Calculated properties

Formula	Space group	System	Method	Remark	Result
AlI3 on Al-terminated Al3Ta(110) with 3.6 preadsorbed N(CH3)2 per nm²	-	surface cell area 1.4 nm²	r2SCAN+rVV10//rev-vdW-DF2	the same calculation in rev-vdW-DF2 missed its lab check on clean surfaces; the layer rearranges into a higher form than its reference, and a lower one may exist; it may split as it lands	adsorption energy (negative if bound) -1.65 eV; change in adsorption energy from the clean surface (positive if weaker) 1.10 eV
Si(100)-2×1 slab with one OH on every dimer atom on one side of the row and one H on every dimer atom on the other	-	reaction O-H* + Si2Cl6 → O-Si(SiCl3)Cl2* + HCl (first ligand exchange; SiCl3 = trichlorosilyl), 1.18 nm² supercell	transition-state theory on HSE06-D3(BJ)//r2SCAN+rVV10 with a CCSD(T) cluster correction	r2SCAN+rVV10 missed its lab check on barriers; a higher saddle may lie on the way; a lower path may exist	log10 of the rate constant of crossing the barrier in s⁻¹ (from the adsorbed state, 300 °C) 7.2; log10 of the rate constant of crossing the barrier in s⁻¹ (from the adsorbed state, 400 °C) 7.9
amorphous 3:1:1 indium-gallium-zinc oxide	-	In atom (bonded to 6 O; 3.52 Å from the defect) at an O vacancy with one H 2.7 Å away (charge -1; as H on metal; the missing O was bonded to 4 In; the metals nearest to the vacant site are In at 1.9 Å, In at 2.3 Å, In at 2.6 Å, In at 2.7 Å and In at 2.8 Å)	r2SCAN	not checked against measurements; a learned potential made the glass; it may ionize in a larger cell; metals trap two of the electrons, and in HSE06 such forms are almost never as stable as charge +1; without the cell's charged background, about 0.2 eV higher per unit of positive charge; with the core hole its sign may differ	initial-state In 1s binding-energy shift (relative to its element's mean in the defect-free film) 0.05 eV; initial-state In 1s binding-energy shift (relative to the same atom without the defect) -0.34 eV
free monolayer of h-BN	-	one impact of a neutral 25 eV H atom, incident along the normal, aimed at a point 0.1 Å from the highest B atom, on a line that passes 0.10 Å from B at the top and 1.38 Å from N at the top, slab at 0 K, at the moment of the greatest force on the projectile	r2SCAN	not checked against measurements; one trajectory, not a mean	potential energy (relative to the slab at rest and the projectile far away) 22.78 eV
amorphous Ga-Zn oxide (Ga:Zn = 5:1)	-	O atom (bonded to 2 Ga and 1 Zn at 1.84 to 1.96 Å), defect-free, quenched sample 6	LAK on r2SCAN geometries	such values missed their lab check; a learned potential made the glass	quadrupole coupling C_Q of ¹⁷O 3.52 MHz
monoclinic HfO2	P21/c, No. 14	scandium at the hafnium position next to copper at an interstitial site, charge +1, spin 1/2, about C1 symmetry, nucleus: Cu with 4 O at 1.90 to 1.93 Å, 1 Sc at 2.51 Å and 1 Hf at 2.59 Å, part of the defect and with the most spin	HSE06	not checked against measurements	quadrupole coupling eQVzz/h of ⁶³Cu 23.2 MHz; field-gradient asymmetry η 0.11
the reaction Mo(PhEt)2(g) → Mo(s) + PhEt(g) + cyclo[C(CHCH2)CHCHCHCHCH](g) + H2(g)	-	PhEt: ethylbenzene	optB88-vdW//rev-vdW-DF2	this method missed its lab check, putting depositions too far uphill	electronic reaction energy -0.06 eV; reaction free energy with each gas at 1 bar (200 °C) -1.90 eV; reaction free energy with each gas at 1 bar (300 °C) -2.24 eV; reaction free energy with each gas at 1 bar (400 °C) -2.57 eV
sapphire (Al2O3)	-	platinum at the aluminum position, charge -1, spin 1, about C3 symmetry, nucleus: O with 4 Al at 1.85 to 1.99 Å, 4.8 Å from the atom with the most spin, mean of 3 alike	HSE06	-	isotropic ¹⁷O hyperfine coupling a -1.59 MHz; axial ¹⁷O hyperfine coupling b (A∥ = a + 2b) -0.46 MHz; quadrupole coupling eQVzz/h of ¹⁷O 2.84 MHz; field-gradient asymmetry η 0.44; net spin on the atom (in its Voronoi cell) 0.005 electrons; net p spin on the atom (in its PAW sphere) 0.003 electrons
reaction Rh(hfac)(CO)2(g) + 10/3 O3(g) + 5/2 H2(g) → Rh(s) + 7 CO2(g) + 6 HF(g)	-	hfac: hexafluoroacetylacetonate	ωB97M-V with measured sublimation enthalpies	this method missed its lab check	reaction enthalpy at 298 K -31.93 eV
(0001) surface of β-Si3N4 bearing 6.0 Cl and 6.0 NH per nm²	-	recoil ejection of SiCl from the surface, SiCl launched as a whole with 33.22 eV along the outward normal, its Si having 3 bonds to surface N and lying 1.80 Å below the outermost atom, 1.50 nm² surface cell, T = 0 K, single trajectory	r2SCAN molecular dynamics	-	gain in potential energy (at 5.39 fs) 2.33 eV; gain in potential energy (at 10.87 fs) 5.91 eV; gain in potential energy (at 16.49 fs) 8.95 eV; gain in potential energy (at 23.2 fs) 11.00 eV; gain in potential energy (at 29.08 fs) 12.52 eV; gain in potential energy (at 36.12 fs) 13.84 eV
amorphous InGaZnO4	-	In atom (bonded to 5 O; 3.41 Å from the defect) at an O vacancy holding one H (charge -1; as H on metal; the missing O was bonded to 1 In, 2 Ga and 1 Zn; nearest metals Ga at 1.5 Å, Zn at 1.7 Å, In at 2.4 Å, Ga at 2.5 Å and Ga at 2.9 Å)	r2SCAN	not checked against measurements; a learned potential made the glass; it may ionize in a larger cell; metals trap two of the electrons, and in HSE06 such forms are almost never as stable as charge +1; without the cell's charged background, about 0.2 eV higher per unit of positive charge; with the core hole its sign may differ	initial-state In 1s binding-energy shift (relative to its element's mean in the defect-free film) -0.40 eV; initial-state In 1s binding-energy shift (relative to the same atom without the defect) 0.06 eV
amorphous SiO2 with a surface OH density of 4.1 nm⁻²	-	gain peak (mostly the antisymmetric C-H stretch of CH3 bonded to C) in the infrared difference spectrum (after less before, reacting groups only, field normal to the surface, 20 cm-1 line width) of the step O-H* + SiMe3(OEt) → O-SiMe2(OEt)* + CH4, cell area 1.5 nm²	r2SCAN+rVV10	not checked against measurements; one small patch, and a learned potential made the glass; the product may have lower forms	infrared intensity gained (per cell, as that of one line of the same height) 16 km/mol
AlN(10-10), with one F on each top Al and one H on each top N	-	etch step *Al + *NH + HF(g) + HF(g) → *Al-F + *NH-H + HF(g) (HF splitting its H-F bond over Al and NH, with a second HF as the proton's relay), 0.93 nm² cell	HSE06-D3(BJ)//r2SCAN+rVV10	the saddle covers only a later part of the step	theoretical gap of the thin slab with its surface states (at the transition state) 5.98 eV
zero-bias MIM junction of FE HfO2(111) (Pca2_1) with Ru(0001) on both sides	-	6 cation planes thick, hcp Ru strained to fit the film, abrupt single-domain model, polarization counted from cubic fluorite, polarized from bottom to top, with one O vacancy just under cation plane 2 from the bottom (by its place in the cubic fluorite), on a site that is threefold in the bulk, one per 45 Å², neutral cell, planes counted from the interface that the polarization points away from	r2SCAN+rVV10	not checked against measurements; the defect may be spread over several sites	defect-induced band shift relative to the Fermi level in cation plane 1 -0.12 eV; defect-induced band shift relative to the Fermi level in cation plane 2 -0.10 eV; defect-induced band shift relative to the Fermi level in cation plane 3 -0.14 eV; defect-induced band shift relative to the Fermi level in cation plane 4 -0.07 eV; defect-induced band shift relative to the Fermi level in cation plane 5 -0.03 eV; defect-induced band shift relative to the Fermi level in cation plane 6 0.00 eV
gas-phase reaction CH3CH2NH2 → C2H4 + NH3	-	-	optB88-vdW//PBE0-D3(BJ)	-	reaction enthalpy at 298 K 58.2 kJ/mol
6-layer MoS2 in AbA BcB CaC BcB CaC AbA stacking	-	atomic planes listed from the bottom, A/B/C for anions and a/b/c for cations	optB86b-vdW	not checked against measurements	lattice constant (fixed at the lone layer's) 3.161 Å; electrostatic potential step (vacuum above minus below) -178.0 mV; out-of-plane 2D polarization (positive upward) -1.576 pC/m
aqueous-phase [TiF(OH)2(H2O)3]	-	octahedral, one unpaired electron	ωB97M-V/SMD//B3LYP-D4 with 12 explicit outer waters	-	total intrinsic atomic orbital charge on the outer waters 0.01 e
cubic Y2O3	Ia-3	interstitial H next to interstitial O, charge 0, spin 1/2, about C1 symmetry, nucleus: Y with 7 O at 2.25 to 2.36 Å, 2.25 Å from the atom with the most spin	HSE06	this charge is never the stable one; the isotropic part lacks core polarization	principal ⁸⁹Y hyperfine value (smallest in size) 7.29 MHz; principal ⁸⁹Y hyperfine value (middle in size) 8.74 MHz; principal ⁸⁹Y hyperfine value (largest in size) 9.25 MHz
interstitial C defect in the near-interface region of an Al2O3/4H-SiC(0001) stack	-	Al2O3/4H-SiC interface #2 (C-face, (000-1)), 4.4 Å on the amorphous Al2O3 side, neighbours 1 Al + 2 O for q = +2 and 3 Al + 1 O for q = -2	HISS	one site in one model; includes a wider rearrangement of the stack; the defect moves or rebonds away from this site; the same calculation in HSE06 missed its lab check	transition level above valence band of 4H-SiC (-1/-2) 2.84 eV
TiO2	P42/mnm, No. 136	rutile type, shear system (010)[001], other stress components held at zero	r2SCAN	past the first instability in r2SCAN	volume change (at 38.5% shear strain) 3.9 %
single Co adatom on the Ta_0.75Pt_0.25 top layer of Ta(110)	-	-	r2SCAN+rVV10	the added element's arrangement is assumed	energy change on exchange with a surface atom 0.287 eV
unfunctionalized TiN(100)	-	ordered monolayer of the carboxylic acid C12H22O2 (R-COOH → RCOO* + ½ H2, R = undec-10-enyl), coverage 4.48 molecules nm⁻², 2 per surface cell	rev-vdW-DF2	not checked against measurements	reaction energy per molecule (from the uncoated surface and the gas, negative if favourable) -3.13 eV; reaction energy per area (from the uncoated surface and the gas, negative if favourable) -14.0 eV/nm²; work function of the uncoated surface 3.19 eV
the reaction Al(CH3)2Cl* → Al(CH3)2* + Cl* on Al-terminated RuAl(100) precovered with 2.5 (EtCp) per nm²	-	1.61 nm² cell	optB88-vdW//rev-vdW-DF2	the same calculation in rev-vdW-DF2 missed its lab check on clean surfaces' barriers; the saddle has no imaginary mode on a rigid slab; the layer rearranges into a higher form than its reference, and a lower one may exist; the search may have missed a lower arrangement of the layer	activation barrier from the adsorbed reactant 0.28 eV
a-Ta2O5 (4.7 OH/nm²)	-	Hf atom (in C7H12HfNO; bonded to N, O and 5 C, and to 2 O of the surface) of the adsorbed product of the step O-Hf(C5H5)(NMe2)2* + H2O → O-Hf(C5H5)(NMe2)(OH)* + HNMe2 (earlier: HfCp(NMe2)3 binds at O-H and loses NMe2 as HNMe2), coverage 0.79 × 10¹⁴ cm⁻²	PBEsol ΔSCF on r2SCAN+rVV10 geometries	its lab check passed, but had no case like this; one small patch, and a learned potential made the glass; the surface is metastable, as it has a lower form; its calibration, in a metal, may not carry over; the product may have lower forms; less sure for a transition metal in a compound	core-level Hf 4f7/2 binding energy (from the vacuum level of the adsorbate-free surface, calibrated to one measured line) 20.77 eV